gas-phase dissociation GaCl3(py) → GaCl3 + pyridine, py: pyridine by B2GP-PLYP-D3(BJ)//ωB97X-D3(BJ) (remark: not checked against measurements) → dissociation energy at 0 K 1.59 eV
bare (110) face of RuAl, surface Ru atom (bonded to H, 6 Al and 4 Ru, and to C of the adsorbate; 0.1 Å above the adsorbate-free surface's top heavy atom) beside reacted HCOOH (split into CHO2 (on Al and Ru) and H (on Ru)), θ = 1.00 nm⁻² by PBEsol ΔSCF on r2SCAN+rVV10 geometries (remark: its lab check passed, but had no case like this; its calibration, in a metal, may not carry over; other products may be lower) → Fermi-referenced Ru 3d5/2 XPS binding energy calibrated to a single measured peak 279.13 eV
atomic Cl adsorbed on fluorinated bixbyite In2O3(111), with 3.4 bridging F per nm², θ = 0.56 nm⁻² by HSE06-D3//r2SCAN+rVV10 (remark: not checked against measurements; the gap nearly closes, so it's sensitive to the cell and method) → binding energy to the surface (negative if bound) -1.00 eV, binding energy relative to ½ Cl2 (negative = more stable than ½ Cl2) 0.31 eV
amorphous In-Ga-Zn oxide (In:Ga:Zn = 1:4:1), O vacancy (charge +1; the missing O was bonded to 1 In and 2 Ga; nearest metals Ga at 1.5 Å, Ga at 1.8 Å, In at 2.2 Å, Ga at 3.4 Å and In at 3.4 Å) by r2SCAN (remark: not checked against measurements; a learned potential made the glass; this form is never the stable one in HSE06) → In, Ga and H hyperfine-induced ESR width (SD of the full spectrum about its centre) 49.5 mT, overall ESR hyperfine broadening from In, Ga and H nuclei (standard deviation σ, single dominant nucleus excluded) 32.6 mT, fractional spin participation ratio in a supercell of approximately 170 atoms 0.047
a-HfO2 with 6.7 F/nm², inhibitor layer of (dimethylamino)trimethylsilane (bound by SiMe3(NMe2) + F* → C2H6N* + SiC3H9F), cell footprint 1.19 nm² by HSE06-D3(BJ)//r2SCAN+rVV10 (remark: r2SCAN+rVV10 missed its lab check on layers' densities and losses; one patch of a glass that a learned potential made; the slab has a lower form; this layer may not form) → differential adsorption reaction energy per molecule, 0 → 0.8 molecules/nm² (negative = exothermic) -0.45 eV, differential adsorption reaction energy per molecule, 0.8 → 1.7 molecules/nm² (negative = exothermic) -0.14 eV
alpha-quartz SiO2 (P3221), P on O's site, net spin 1 μB at charge +4 and 0 μB at charge +3, in a metastable form at charge +4 by r2SCAN (remark: it has rearranged away from the named sites; one charge is never the lowest (negative U); an unsure charge correction; one vibration describes it poorly; one charge would lose its carrier to a band; from an extrapolated curve; such values missed their lab check) → Huang–Rhys S of the final charge state +4 after a vertical transition at the geometry of charge state +3 41
gaseous PH(OMe), name: hydrido(methoxo)phosphorus by ωB97X-D3(BJ) → centre-to-ligand P–H distance 1.421 Å, phosphorus–oxygen distance 1.640 Å, θ(H–P–O) 94 degrees
adsorbate-free amorphous Al2O3, reaction Al(CF3COO)3* + 3 H* (on O) → Al vacancy holding 3 H + Al(CF3COO)3(g) at a top Al atom (originally bonded to 3 O), simulation cell with a 1.11 nm² cross-section parallel to the surface by HSE06-D3(BJ)//r2SCAN+rVV10 (remark: not checked against measurements; crowded by its periodic images; one patch of a glass that a learned potential made) → desorption energy (E_des) of the etch product 4.91 eV